| Formula | Symmetry | Method | Result |
|---|---|---|---|
| Sn2GePb5 | P3m1 | PET-OMat-S (machine-learned potential) | Voigt–Reuss–Hill shear modulus 10.70 GPa; isotropic Young's modulus in the Voigt–Reuss–Hill (VRH) scheme 28.69 GPa; elastic stiffness c11 45.07 GPa; elastic stiffness c12 25.88 GPa; elastic stiffness c13 18.68 GPa; elastic stiffness c33 52.92 GPa |
| In2AgAu | Pm | SevenNet-0 (machine-learned potential) | Voigt–Reuss–Hill shear modulus 7.61 GPa; isotropic Young's modulus in the Voigt–Reuss–Hill (VRH) scheme 21.79 GPa; νH 0.432; longitudinal wave velocity of the polycrystalline aggregate 2.523 km/s; transverse sound velocity vt of the polycrystalline aggregate 0.875 km/s; Debye temperature ΘD from the average sound velocity 105.2 K |